Relaxed structures from a DFT study of these cases:
- an O vacancy with added H near the interface of orthorhombic Hf0.5Zr0.5O2(100) on amorphous SiO2
- an O vacancy near the interface of orthorhombic Hf0.5Zr0.5O2(100) on amorphous SiO2

They can include metastable forms and reference structures, such as a clean host or a free molecule. Learned potentials proposed many of the starting structures, and made any amorphous part.

A periodic cell (HHf25O173Si37Zr25, charge +2, net moment 1 μB), relaxed in r2SCAN:
261
Lattice="11.3069 0 0 0.0483 11.343 0 0 0 25.8547" pbc="T T T"
O 11.192 10.239 0.024
O 6.729 1.036 0.129
O 2.875 5.985 0.072
O 9.308 1.832 0.24
O 0.364 6.756 0.244
O 4.947 7.637 0.2
O 7.269 8.826 0.246
O 4.885 4.093 0.362
O 2.455 10.904 0.369
Zr 2.417 1.815 0.941
Zr 9.115 4.081 0.912
Hf 1.106 4.965 0.934
Hf 3.556 9.271 1.028
Zr 4.629 5.816 1.245
Zr 11.286 8.56 1.16
Hf 5.91 2.748 1.319
Zr 6.826 10.675 1.264
Hf 10.46 0.578 1.418
Hf 8.222 7.362 1.363
O 8.793 10.714 1.732
O 4.249 1.576 1.769
O 10.918 3.667 1.809
O 6.581 6.172 1.826
O 1.859 8.421 1.846
O 7.674 3.295 2.396
O 2.02 3.37 2.439
O 5.305 10.063 2.392
O 0.925 1.06 2.453
O 9.892 7.902 2.527
O 3.155 5.554 2.585
O 8.884 5.578 2.561
O 4.156 7.885 2.64
O 6.481 0.998 2.728
O 11.033 10.202 2.676
O 0.675 6.124 2.895
O 5.27 4.019 2.971
O 7.474 8.647 2.953
O 3.001 10.707 3.035
O 9.776 1.6 3.088
Zr 4.587 0.491 3.605
Zr 0.249 2.827 3.597
Zr 7.043 5.095 3.614
Zr 2.41 7.309 3.585
Zr 9.254 9.675 3.695
Hf 5.639 8.573 3.941
Hf 7.942 1.794 3.996
Hf 3.417 4.059 3.978
Hf 10.286 6.283 3.985
Hf 1.245 10.862 3.971
O 5.81 6.513 4.447
O 3.488 1.971 4.456
O 10.328 4.225 4.506
O 1.241 8.772 4.49
O 8.085 11.082 4.519
O 0.496 1.262 5.036
O 7.29 3.537 5.039
O 9.563 8.071 5.038
O 5.057 10.321 5.029
O 2.748 5.79 5.075
O 1.667 3.537 5.223
O 8.454 5.815 5.205
O 6.169 1.279 5.326
O 3.929 8.068 5.26
O 10.703 10.362 5.275
O 4.68 4.236 5.692
O 0.177 6.508 5.693
O 6.954 8.799 5.67
O 2.461 11.066 5.727
O 9.161 1.998 5.751
Zr 4.57 6.322 6.248
Zr 2.298 1.785 6.273
Zr 9.1 4.068 6.272
Zr 0.065 8.61 6.251
Zr 6.846 10.875 6.271
Hf 10.362 0.617 6.599
Hf 5.852 2.866 6.638
Hf 1.349 5.118 6.622
Hf 8.117 7.414 6.565
Hf 3.643 9.663 6.604
O 6.425 6.229 7.095
O 1.907 8.563 7.148
O 4.124 1.744 7.198
O 10.933 3.966 7.174
O 8.673 10.828 7.176
O 0.814 1.118 7.627
O 9.869 7.959 7.643
O 7.614 3.431 7.716
O 3.127 5.644 7.65
O 5.394 10.228 7.671
O 8.782 5.68 7.839
O 11.033 10.2 7.849
O 1.966 3.383 7.937
O 4.267 7.974 7.878
O 6.516 1.155 7.984
O 0.735 6.287 8.31
O 7.501 8.56 8.338
O 9.749 1.756 8.428
O 5.238 3.967 8.404
O 3.05 10.803 8.397
Zr 0.152 2.874 8.944
Zr 6.944 5.23 8.882
Zr 2.49 7.413 8.852
Zr 9.192 9.747 8.884
Zr 4.731 0.626 8.961
Hf 1.2 10.824 9.148
Hf 10.204 6.445 9.163
Hf 7.911 1.942 9.339
Hf 3.424 4.011 9.295
Hf 5.69 8.72 9.284
O 5.694 6.626 9.673
O 1.255 8.776 9.745
O 10.359 4.403 9.864
O 3.498 1.942 9.983
O 8.274 11.299 9.976
O 0.569 1.184 10.171
O 2.716 5.781 10.191
O 9.629 8.175 10.272
O 5.125 10.46 10.298
O 7.285 3.727 10.424
O 8.406 6.01 10.403
O 10.699 10.37 10.383
O 1.583 3.49 10.639
O 3.846 8.194 10.594
O 6.179 1.471 10.651
O 7.03 8.989 10.944
O 4.642 4.285 11.026
O 0.059 6.617 10.974
O 9.174 2.252 11.132
O 2.252 10.818 11.206
Zr 4.477 6.381 11.398
Zr 2.16 1.565 11.522
Zr 9.026 4.315 11.495
Zr 0.119 8.689 11.454
Hf 10.031 0.476 11.651
Zr 6.765 11 11.688
Hf 1.188 5.223 11.759
Hf 8.231 7.598 11.844
Hf 5.906 3.084 12.103
O 6.377 6.42 12.166
Hf 3.419 9.538 12.325
O 10.834 4.037 12.559
O 1.857 8.139 12.608
O 8.494 11.176 12.593
O 0.267 1.554 12.742
O 2.945 5.867 12.715
O 9.882 8.251 12.913
O 10.992 10.391 12.927
O 3.492 1.203 12.977
O 8.775 5.864 13.011
O 5.11 10.482 13.11
O 6.094 1.336 13.183
O 7.456 3.851 13.237
O 4.578 7.768 13.211
O 1.878 3.443 13.343
Si 0.292 2.976 13.482
O 7.254 8.352 13.527
O 4.574 3.637 13.593
O 0.716 6.036 13.623
Si 6.085 7.284 13.58
Si 4.766 0.615 13.793
Si 2.089 6.83 13.804
Si 10.289 9.396 14.013
Si 7.797 5.201 14.143
O 2.668 10.085 14.144
Si 3.192 3.78 14.352
O 6.486 6.078 14.632
O 0.251 8.949 14.899
O 11.079 2.903 14.999
O 2.939 5.263 15.036
O 2.433 7.686 15.143
O 9.132 9.71 15.105
Si 1.834 9.206 15.2
O 4.664 0.802 15.413
O 8.67 5.004 15.503
O 2.948 2.754 15.595
O 9.027 1.41 16.036
Si 10.613 1.79 16.029
H 2.711 5.311 15.969
O 0.21 0.493 16.057
Si 4.149 2.006 16.385
O 9.451 7.441 16.405
O 5.31 3.147 16.598
Si 9.15 9.038 16.592
Si 9.395 5.862 16.677
O 1.753 9.834 16.714
O 10.822 5.12 17.03
Si 0.442 10.649 17.2
O 7.735 9.218 17.404
O 10.38 9.775 17.379
Si 8.721 1.913 17.552
O 10.381 2.567 17.588
O 7.707 3.107 17.651
O 3.647 1.571 17.87
Si 6.163 3.558 17.905
O 8.7 5.594 18.122
O 6.181 5.138 18.256
Si 10.709 4.154 18.35
O 0.575 0.184 18.55
O 8.548 0.751 18.589
Si 7.056 8.932 18.877
O 5.643 2.656 19.13
Si 7.418 5.844 19.079
O 5.444 8.962 19.142
O 0.774 4.222 19.203
O 7.431 7.423 19.286
Si 4.259 1.834 19.368
O 1.282 6.802 19.586
O 0.82 9.38 19.801
O 7.684 10.019 19.897
Si 0.348 10.893 20.023
Si 8.611 11.319 20.029
O 4.612 0.434 20.057
Si 1.225 5.349 20.309
O 3.362 2.646 20.449
O 10.097 10.889 20.385
O 7.572 5.104 20.495
Si 1.571 8.143 20.468
O 3.143 8.495 20.459
Si 4.734 8.684 20.601
O 2.697 5.069 20.862
O 1.055 0.388 21.147
O 8.067 1.027 21.116
O 5.15 4.382 21.213
O 5.35 7.377 21.331
Si 3.641 3.915 21.457
O 0.221 5.429 21.581
O 5.081 9.869 21.649
Si 4.699 0.093 21.652
Si 6.647 4.625 21.747
O 0.887 7.926 21.925
O 7.266 3.25 22.285
O 3.319 0.365 22.39
O 5.807 1.008 22.387
Si 7.284 1.65 22.367
Si 1.75 0.621 22.578
Si 0.417 6.583 22.735
O 6.556 5.742 22.911
Si 5.53 7.002 22.904
O 3.413 3.702 23.047
O 1.461 2.116 23.127
O 4.115 6.692 23.6
O 10.382 6.68 23.618
O 8.086 1.322 23.738
O 1.636 6.269 23.726
O 6.212 8.221 23.739
O 1.254 10.895 23.672
Si 2.546 2.846 24.132
Si 2.833 6.949 24.598
O 3.343 1.725 24.961
O 2.674 8.472 25.12
Si 7.93 1.856 25.239
Si 10.195 6.4 25.226
Si 5.892 8.669 25.24
Si 1.145 11.071 25.259
O 1.879 3.565 25.478
O 10.696 4.763 25.504
O 7.447 3.364 25.591
O 5.213 10.091 25.619
O 0.596 1.199 25.77
O 8.643 5.859 25.789
O 9.687 7.943 25.815

A periodic cell (HHf25O173Si37Zr25, charge +3), relaxed in r2SCAN:
261
Lattice="11.3069 0 0 0.0483 11.343 0 0 0 25.8547" pbc="T T T"
O 6.771 1.081 0.074
O 2.877 6.045 0.066
O 9.337 1.888 0.221
O 0.369 6.794 0.247
O 4.93 7.699 0.182
O 7.27 8.86 0.25
O 4.878 4.128 0.383
O 2.488 10.972 0.364
Zr 2.46 1.869 0.914
Zr 9.142 4.129 0.915
Hf 1.111 5.001 0.917
Zr 11.332 8.615 1.133
Hf 3.577 9.348 1.077
Zr 4.649 5.879 1.225
Zr 6.868 10.738 1.235
Hf 5.942 2.793 1.317
Hf 10.495 0.626 1.396
Hf 8.253 7.408 1.37
O 4.29 1.587 1.732
O 8.835 10.744 1.705
O 10.954 3.7 1.794
O 6.598 6.209 1.826
O 1.887 8.45 1.875
O 0.977 1.098 2.428
O 7.723 3.33 2.394
O 2.068 3.418 2.416
O 5.373 10.092 2.386
O 9.958 7.931 2.516
O 3.242 5.591 2.621
O 8.92 5.621 2.557
O 4.196 7.926 2.642
O 11.08 10.243 2.65
O 6.528 1.04 2.693
O 0.736 6.126 2.904
O 5.325 4 2.998
O 7.534 8.652 2.968
O 3.053 10.71 2.997
O 9.825 1.631 3.072
Zr 4.646 0.516 3.584
Zr 0.309 2.854 3.578
Zr 7.081 5.118 3.613
Zr 2.46 7.328 3.594
Zr 9.311 9.698 3.679
Hf 5.691 8.59 3.934
Hf 1.293 10.885 3.948
Hf 7.989 1.824 3.98
Hf 3.467 4.077 3.984
Hf 10.338 6.305 3.978
O 3.517 1.98 4.424
O 10.37 4.24 4.486
O 5.847 6.524 4.466
O 1.29 8.79 4.497
O 8.124 11.105 4.482
O 0.552 1.284 5.015
O 7.341 3.559 5.04
O 9.621 8.091 5.03
O 5.101 10.338 5
O 2.796 5.813 5.123
O 1.715 3.562 5.215
O 8.506 5.832 5.191
O 10.755 10.384 5.246
O 6.209 1.302 5.287
O 3.978 8.081 5.257
O 9.212 2.008 5.738
O 4.709 4.246 5.713
O 0.216 6.503 5.72
O 7.001 8.81 5.66
O 2.501 11.068 5.71
Zr 9.173 4.074 6.245
Zr 0.112 8.626 6.235
Zr 6.904 10.897 6.235
Zr 2.344 1.799 6.256
Zr 4.612 6.336 6.262
Hf 8.164 7.422 6.545
Hf 10.425 0.633 6.584
Hf 5.896 2.874 6.629
Hf 1.404 5.121 6.648
Hf 3.686 9.674 6.58
O 6.472 6.219 7.102
O 8.737 10.826 7.134
O 4.183 1.708 7.152
O 11.01 3.946 7.157
O 1.96 8.541 7.157
O 0.885 1.112 7.614
O 9.926 7.945 7.628
O 5.439 10.239 7.61
O 7.678 3.422 7.7
O 3.183 5.652 7.763
O 8.828 5.674 7.804
O 11.094 10.201 7.813
O 6.596 1.154 7.932
O 2.058 3.368 7.924
O 4.322 7.976 7.863
O 7.562 8.578 8.314
O 9.835 1.705 8.429
O 5.274 3.917 8.436
O 0.8 6.237 8.397
O 3.11 10.784 8.413
Zr 7.017 5.16 8.846
Zr 9.255 9.751 8.846
Zr 4.808 0.651 8.908
Zr 2.539 7.431 8.863
Zr 0.248 2.87 8.96
Hf 10.22 6.414 9.134
Hf 1.253 10.786 9.128
Hf 5.751 8.756 9.214
Hf 8.004 1.908 9.305
Hf 3.407 4.016 9.38
O 5.784 6.63 9.644
O 10.311 4.339 9.748
O 1.207 8.728 9.683
O 8.28 11.25 9.93
O 3.592 1.937 10.017
O 0.697 1.149 10.158
O 9.642 8.168 10.239
O 5.279 10.489 10.182
O 7.394 3.689 10.403
O 2.77 5.837 10.445
O 8.43 5.985 10.376
O 10.736 10.382 10.37
O 3.937 8.214 10.55
O 6.27 1.455 10.591
O 1.642 3.547 10.601
O 7.015 8.905 10.962
O 9.282 2.22 11.139
O 4.733 4.298 11.054
O 11.14 6.482 11.1
Zr 4.67 6.38 11.259
O 2.288 10.686 11.29
Zr 0.1 8.652 11.416
Zr 2.261 1.493 11.509
Zr 9.16 4.309 11.458
Zr 6.803 10.936 11.629
Hf 10.119 0.458 11.675
Hf 8.236 7.542 11.833
Hf 6.068 3.002 12.028
Hf 1.28 5.606 12.001
O 6.489 6.287 12.157
O 1.785 7.755 12.216
Hf 3.308 9.244 12.396
O 11.026 4.147 12.478
O 8.569 11.098 12.526
O 0.373 1.579 12.696
O 9.845 8.253 12.893
O 8.848 5.81 13.026
O 11.108 10.325 12.968
O 3.438 1.072 13.086
O 6.101 1.162 13.066
O 4.544 7.458 13.146
O 5.008 10.324 13.059
O 2.099 3.448 13.222
O 7.607 3.732 13.226
Si 0.491 3.044 13.332
O 4.779 3.425 13.508
Si 6.09 7.103 13.576
O 7.201 8.232 13.56
Si 4.783 0.472 13.75
O 1.05 5.787 14.018
Si 10.294 9.356 13.997
Si 7.858 5.105 14.126
Si 3.424 3.643 14.272
O 2.603 9.409 14.271
O 6.485 5.894 14.603
O 11.257 2.987 14.844
O 3.381 5.167 14.809
O 0.112 8.687 14.96
O 9.142 9.884 15.018
Si 1.969 5.793 15.337
O 4.807 0.687 15.39
Si 1.677 8.764 15.402
O 3.115 2.627 15.498
O 8.659 5.033 15.551
Si 10.748 1.984 15.937
O 2.143 7.293 15.918
O 0.263 0.623 16.107
O 9.165 1.664 16.07
Si 4.313 1.931 16.329
O 9.028 7.636 16.346
O 5.472 3.079 16.547
Si 8.925 9.242 16.494
O 1.598 4.689 16.556
Si 9.193 6.076 16.687
O 1.567 9.753 16.743
O 10.757 5.756 16.873
Si 0.3 10.652 17.083
O 10.669 3.014 17.339
O 7.517 9.549 17.256
O 10.19 9.941 17.354
Si 0.3 4.568 17.492
Si 8.957 2.276 17.563
O 7.814 3.319 17.705
O 3.752 1.565 17.837
Si 6.226 3.676 17.851
O 6.155 5.265 18.162
O 8.673 5.733 18.166
H 1.335 0.8 18.506
O 0.559 0.214 18.561
O 8.971 1.131 18.648
Si 6.942 9.187 18.761
Si 7.342 6.049 19.016
O 5.708 2.792 19.094
O 0.553 4.507 19.07
O 7.338 7.658 19.083
O 5.361 9.189 19.151
Si 4.362 1.925 19.331
O 1.335 6.942 19.584
O 7.647 10.337 19.671
O 0.753 9.439 19.794
Si 8.584 0.219 19.962
O 4.749 0.559 20.063
Si 0.28 10.894 20.162
Si 1.123 5.479 20.254
O 3.376 2.707 20.353
O 10.04 10.948 20.431
O 7.444 5.39 20.471
Si 1.579 8.247 20.505
O 3.111 8.729 20.516
Si 4.716 8.858 20.627
O 2.559 5.052 20.796
O 1.063 0.466 21.133
O 8.05 1.217 21.065
O 5.07 4.521 21.139
O 5.308 7.52 21.311
Si 3.587 3.98 21.39
O 0.143 5.576 21.535
Si 4.761 0.235 21.665
Si 6.557 4.794 21.694
O 5.126 10.009 21.689
O 0.872 8.035 21.943
O 7.232 3.428 22.19
O 3.337 0.51 22.313
Si 7.294 1.839 22.341
O 5.835 1.16 22.425
Si 1.781 0.717 22.585
Si 0.386 6.675 22.734
O 6.449 5.848 22.907
Si 5.467 7.135 22.894
O 3.399 3.76 22.984
O 1.441 2.203 23.099
O 4.043 6.849 23.569
O 10.357 6.755 23.621
O 1.312 10.96 23.648
O 8.14 1.52 23.681
O 1.604 6.341 23.719
O 6.188 8.326 23.729
Si 2.549 2.923 24.102
Si 2.787 7.041 24.614
O 3.343 1.78 24.9
Si 7.962 1.938 25.219
Si 10.197 6.453 25.229
O 2.604 8.55 25.163
Si 5.889 8.735 25.247
Si 1.187 11.122 25.245
O 1.9 3.63 25.45
O 10.707 4.811 25.486
O 7.461 3.43 25.608
O 5.219 10.157 25.632
O 0.63 1.252 25.746
O 8.657 5.907 25.793
O 9.702 8 25.817
O 11.226 10.29 25.843

A periodic cell (HHf25O173Si37Zr25, charge +3), relaxed in r2SCAN:
261
Lattice="11.3069 0 0 0.0483 11.343 0 0 0 25.8547" pbc="T T T"
O 2.897 6.051 0.049
O 6.781 1.091 0.074
O 9.348 1.898 0.228
O 0.386 6.801 0.239
O 4.95 7.702 0.173
O 7.288 8.867 0.254
O 2.498 10.978 0.347
O 4.894 4.138 0.378
Zr 2.473 1.873 0.904
Zr 9.156 4.136 0.915
Hf 1.129 5.006 0.909
Zr 11.342 8.622 1.126
Hf 3.586 9.355 1.06
Zr 4.66 5.888 1.22
Zr 6.88 10.746 1.231
Hf 5.95 2.8 1.315
Hf 10.51 0.629 1.392
Hf 8.267 7.411 1.367
O 4.301 1.594 1.731
O 8.846 10.75 1.704
O 10.968 3.709 1.793
O 6.611 6.214 1.824
O 1.9 8.457 1.863
O 0.987 1.101 2.427
O 7.732 3.336 2.392
O 2.079 3.419 2.413
O 5.382 10.097 2.377
O 9.969 7.936 2.512
O 3.245 5.595 2.608
O 8.931 5.624 2.555
O 4.208 7.928 2.631
O 11.091 10.245 2.646
O 6.539 1.045 2.69
O 0.746 6.136 2.901
O 5.333 4.007 2.995
O 7.545 8.654 2.967
O 3.061 10.715 2.991
O 9.836 1.637 3.07
Zr 4.654 0.521 3.578
Zr 0.319 2.857 3.573
Zr 7.091 5.122 3.609
Zr 2.47 7.334 3.583
Zr 9.32 9.702 3.673
Hf 5.699 8.594 3.925
Hf 1.303 10.889 3.942
Hf 7.999 1.828 3.974
Hf 3.474 4.081 3.976
Hf 10.349 6.309 3.973
O 3.525 1.984 4.422
O 10.381 4.244 4.484
O 5.854 6.527 4.462
O 1.298 8.793 4.49
O 8.133 11.108 4.478
O 0.561 1.286 5.014
O 7.349 3.561 5.037
O 9.629 8.094 5.025
O 5.109 10.34 4.992
O 2.803 5.816 5.114
O 1.724 3.565 5.214
O 8.513 5.835 5.187
O 3.986 8.084 5.248
O 10.764 10.386 5.241
O 6.215 1.305 5.28
O 9.22 2.01 5.735
O 4.716 4.249 5.708
O 0.223 6.506 5.719
O 7.008 8.812 5.655
O 2.509 11.072 5.706
Zr 9.182 4.075 6.24
Zr 0.119 8.629 6.229
Zr 6.91 10.9 6.228
Zr 2.35 1.802 6.251
Zr 4.618 6.338 6.253
Hf 8.169 7.424 6.538
Hf 10.434 0.634 6.578
Hf 5.903 2.875 6.62
Hf 1.411 5.124 6.643
Hf 3.693 9.675 6.571
O 4.188 1.714 7.15
O 6.478 6.219 7.099
O 8.745 10.827 7.126
O 11.018 3.947 7.155
O 1.968 8.541 7.15
O 0.893 1.114 7.615
O 9.932 7.947 7.62
O 5.443 10.242 7.601
O 7.686 3.421 7.696
O 3.188 5.654 7.755
O 8.834 5.674 7.8
O 11.103 10.203 7.81
O 6.601 1.155 7.921
O 2.061 3.369 7.928
O 4.329 7.976 7.856
O 7.567 8.578 8.308
O 9.844 1.703 8.425
O 5.281 3.918 8.432
O 0.806 6.239 8.395
O 3.113 10.783 8.41
Zr 7.024 5.16 8.839
Zr 9.261 9.752 8.838
Zr 4.812 0.653 8.901
Zr 2.544 7.436 8.857
Zr 0.255 2.867 8.957
Hf 10.226 6.416 9.126
Hf 1.258 10.789 9.129
Hf 5.754 8.757 9.205
Hf 8.009 1.903 9.293
Hf 3.416 4.016 9.373
O 5.796 6.631 9.643
O 10.32 4.336 9.743
O 1.209 8.731 9.677
O 8.267 11.242 9.908
O 3.593 1.936 10.019
O 0.703 1.154 10.166
O 9.646 8.164 10.229
O 5.289 10.489 10.17
O 7.404 3.685 10.4
O 2.78 5.837 10.429
O 8.437 5.978 10.373
O 10.737 10.384 10.368
O 3.942 8.215 10.542
O 6.271 1.457 10.572
O 1.653 3.561 10.621
O 4.739 4.299 11.043
O 7.016 8.899 10.96
O 9.295 2.214 11.132
O 11.139 6.471 11.094
Zr 4.671 6.384 11.249
O 2.289 10.687 11.297
Zr 9.176 4.298 11.448
Zr 0.102 8.645 11.411
Zr 2.269 1.492 11.519
Zr 6.813 10.935 11.61
Hf 10.143 0.458 11.683
Hf 8.234 7.536 11.821
Hf 6.069 2.999 12.008
Hf 1.284 5.586 11.976
O 6.489 6.269 12.161
O 1.789 7.742 12.196
Hf 3.295 9.236 12.411
O 11.037 4.134 12.48
O 8.578 11.104 12.509
O 0.384 1.575 12.713
O 9.835 8.252 12.873
O 6.106 1.156 13.042
O 8.854 5.802 13.03
O 5.014 10.309 13.042
O 11.114 10.31 12.966
O 3.45 1.068 13.092
O 4.542 7.45 13.144
O 7.608 3.718 13.225
O 2.106 3.423 13.27
Si 0.493 3.039 13.354
O 4.793 3.437 13.496
Si 6.086 7.095 13.572
O 7.203 8.215 13.561
Si 4.799 0.453 13.732
O 1.062 5.777 13.998
Si 10.293 9.341 13.991
Si 7.842 5.096 14.099
Si 3.452 3.644 14.288
O 2.574 9.395 14.27
O 6.482 5.885 14.606
O 3.395 5.172 14.817
O 11.208 2.994 14.85
O 0.089 8.624 14.935
O 9.114 9.859 14.986
Si 1.977 5.802 15.318
O 4.851 0.647 15.37
Si 1.64 8.774 15.421
O 3.215 2.644 15.539
O 8.65 5.043 15.548
Si 10.746 1.944 15.929
O 2.126 7.292 15.918
O 0.229 0.579 16.024
O 9.147 1.662 16.104
Si 4.398 1.884 16.328
O 8.983 7.661 16.414
O 5.634 2.979 16.547
O 1.577 4.684 16.523
Si 8.928 9.3 16.496
Si 9.226 6.12 16.597
O 1.523 9.751 16.739
O 10.725 5.728 16.94
O 7.504 9.602 17.248
Si 0.317 10.72 17.177
O 10.185 9.941 17.321
O 10.673 2.99 17.356
Si 0.322 4.531 17.499
Si 9.02 2.212 17.617
O 3.877 1.525 17.83
O 7.934 3.362 17.842
Si 6.266 3.6 17.887
H 8.552 4.67 18.115
O 8.614 5.68 18.15
O 6.148 5.207 18.15
O 0.464 0.266 18.52
O 8.905 1.073 18.678
Si 6.945 9.223 18.748
Si 7.206 6.083 19.05
O 7.334 7.651 18.963
O 5.763 2.745 19.135
O 0.557 4.523 19.073
O 5.381 9.198 19.178
Si 4.388 1.878 19.344
O 1.341 6.965 19.59
O 7.712 10.256 19.721
O 0.834 9.496 19.787
Si 8.642 0.151 20.023
Si 0.341 10.994 20.024
O 4.777 0.532 20.102
O 3.417 2.702 20.342
Si 1.142 5.501 20.254
O 7.43 5.405 20.465
Si 1.583 8.287 20.506
O 10.108 10.948 20.48
O 3.146 8.677 20.564
Si 4.737 8.861 20.659
O 2.579 5.048 20.774
O 1.088 0.509 21.101
O 8.043 1.152 21.093
O 5.081 4.531 21.131
O 5.389 7.524 21.306
Si 3.596 3.972 21.377
O 0.161 5.582 21.533
Si 4.76 0.23 21.709
Si 6.558 4.772 21.711
O 5.136 10.002 21.734
O 0.863 8.053 21.938
O 7.259 3.407 22.147
O 3.339 0.512 22.344
Si 7.303 1.814 22.35
Si 1.764 0.723 22.549
O 5.835 1.165 22.463
Si 0.398 6.693 22.727
O 6.473 5.829 22.917
Si 5.505 7.133 22.896
O 3.416 3.76 22.972
O 1.451 2.208 23.102
O 4.069 6.859 23.549
O 10.37 6.754 23.617
O 1.3 10.975 23.634
O 8.158 1.531 23.689
O 1.625 6.358 23.703
O 6.233 8.312 23.735
Si 2.561 2.922 24.093
Si 2.809 7.048 24.597
O 3.368 1.796 24.905
O 2.632 8.556 25.149
Si 7.976 1.947 25.225
Si 10.212 6.456 25.225
Si 5.912 8.738 25.245
Si 1.192 11.133 25.227
O 1.913 3.637 25.443
O 10.721 4.816 25.486
O 7.474 3.44 25.607
O 5.24 10.161 25.619
O 0.641 1.261 25.745
O 8.671 5.911 25.79
O 9.716 8.003 25.813
O 11.238 10.3 25.842
